| Formula | Method | Remark | Transition-state energy relative to the separately adsorbed reactants [eV] |
|---|---|---|---|
| the reaction MoCl4* + Si* → MoCl3* + SiCl* on Mo(321) | rev-vdW-DF2 | this method missed its lab check; close to its periodic image, so may depend on the cell's size; a reactant or product has no intact minimum | 1.41 |
| step in which adsorbed NH2 and adsorbed O react to give adsorbed NH and adsorbed OH on Ru(10-15) | RPBE//rev-vdW-DF2 | - | 1.71 |